hybrid DFT (HSE06) run on H_ad–Sn_Mo complex, free-standing 2H-phase MoS2 single layer finished: largest stable q (signed) = 1 e, most negative stable charge state = -1 e
rev-vdW-DF2 run on the reaction SiH2Cl2* → SiHCl2* + H* on Si-terminated PtSi(011) (axes b < a < c) precovered with 15.8 Si per nm², 1.58 nm² cell (remark: not checked against measurements; the surface itself rearranges; the layer rearranges into a higher form than its reference, and a lower one may exist; the layer rearranges into a lower form than its reference; an adsorbed state may be short-lived; the search may have missed a lower arrangement of the layer) finished: ΔE of reaction with adsorbates at infinite separation = -1.11 eV